DFT results

At the GGA-PBEsol level, Zn2CaK2Te4 in C2/m, monoclinic (remark: doubtful) shows a total (electronic + ionic) dielectric constant of 11.9.
According to r²SCAN, Ga2SeSTe in Cc has a total (electronic + ionic) dielectric constant of 8.6.
According to GGA-PBEsol, Na2RbSbO4 in I-42m, tetragonal (biaxially strained by +2% in the (001) plane) has a total (electronic + ionic) dielectric constant of 7.2.
According to r2SCAN+D4, Cu2CaSiTe4 in I-42m, tetragonal has a total (electronic + ionic) dielectric constant of 10.6.
According to GGA-PBEsol, PNO in P3_2, trigonal has a total (electronic + ionic) dielectric constant of 7.5.
According to GGA-PBEsol, Al3PAs2 in Imm2, orthorhombic has a total (electronic + ionic) dielectric constant of 11.2.
At the r²SCAN level, SrBaS2O8 in R-3, rhombohedral shows a total (electronic + ionic) dielectric constant of 8.3.
At the LDA level, Mg2SO in Cmmm, orthorhombic shows a total (electronic + ionic) dielectric constant of 6.7.
According to GGA-PBEsol, KYIn2I5Cl in P1 has a total (electronic + ionic) dielectric constant of 11.0.
According to GGA-PBEsol, ZrZnF6 in R-3, rhombohedral has a total (electronic + ionic) dielectric constant of 7.2.
At the r²SCAN level, RbCsO2 in C222_1, orthorhombic shows a total (electronic + ionic) dielectric constant of 7.4.
According to r2SCAN+D4, ZnBa2F6 in P-3m1, trigonal has a total (electronic + ionic) dielectric constant of 12.8.
At the GGA-PBEsol level, CdCs2Cl2Br2 in I4/mmm, tetragonal shows a total (electronic + ionic) dielectric constant of 8.0.
At the GGA-PBEsol level, YLi2O6I in R-3, rhombohedral (pressurized to 12 GPa) shows a total (electronic + ionic) dielectric constant of 12.4.
At the r²SCAN level, CuTaO3 in C2/m shows a total (electronic + ionic) dielectric constant of 12.8.
According to PBEsol+D3(BJ), CdMg3SeTe3 in Amm2 has a total (electronic + ionic) dielectric constant of 8.4.
According to r²SCAN, NaScBi2O6 in R3 (+1.5% biaxial strain in the (0001) plane) (remark: doubtful) has a total (electronic + ionic) dielectric constant of 23.8.
At the GGA-PBEsol level, tetragonal BaO2 in I4/mmm (+1.2% shear strain between [001] and [110]) shows a total (electronic + ionic) dielectric constant of 16.1. Experimentally, unstrained BaO2 (I4/mmm) has a static permittivity of 10.7 (298 K, at 2 MHz).
According to r²SCAN, Al2Be2Si2P5N in P1, triclinic (uniaxial strain ε = -3.6% along [100]) (remark: doubtful) has a total (electronic + ionic) dielectric constant of 11.4.
At the GGA-PBEsol level, K3Fr2Cl5 in C2/m, monoclinic shows a total (electronic + ionic) dielectric constant of 5.9.
At the r²SCAN level, Cd2GeSe4 in I-42m, tetragonal shows a total (electronic + ionic) dielectric constant of 9.6.
At the r²SCAN level, Si2CN4 in Aea2, orthorhombic (biaxially strained by -1% in the (001) plane) shows a total (electronic + ionic) dielectric constant of 6.4.
At the r²SCAN level, Ga3YN4 in I-42m, tetragonal shows a total (electronic + ionic) dielectric constant of 11.6.
According to GGA-PBEsol, GaNa4I5 in C2/m, monoclinic has a total (electronic + ionic) dielectric constant of 10.3.
According to GGA-PBEsol, K4SeTe in R-3m, rhombohedral has a total (electronic + ionic) dielectric constant of 6.2.
At the GGA-PBEsol level, Al2CaO4 in P2_1/m, monoclinic (+2.4% uniaxial deformation along [100], cell otherwise fixed) shows a total (electronic + ionic) dielectric constant of 11.2.
According to r²SCAN, Rb2Zn2OSe2 in C2/m has a total (electronic + ionic) dielectric constant of 9.5.
At the GGA-PBEsol level, Mg4STeSe2 in Amm2, orthorhombic shows a total (electronic + ionic) dielectric constant of 7.5.
According to r²SCAN, Mg2SrAs2O8 in R-3, rhombohedral (remark: doubtful: two programs disagree under PBEsol) has a total (electronic + ionic) dielectric constant of 16.1.
According to r²SCAN, SnLi2Rb2O4 in C2/m, monoclinic has a total (electronic + ionic) dielectric constant of 9.9.
According to GGA-PBEsol, NbTaLi2O4 in P-3m1, trigonal (2/2 superlattice) has a total (electronic + ionic) dielectric constant of 14.2.
According to r²SCAN, GaNaO2 in I-42d, tetragonal (biaxially strained by -3% in the (100) plane) has a total (electronic + ionic) dielectric constant of 6.9.